First-principles data

r²SCAN run on Sc4MgRhIr2 [R-3m] finished: calculated band gap with SOC = 0.00 eV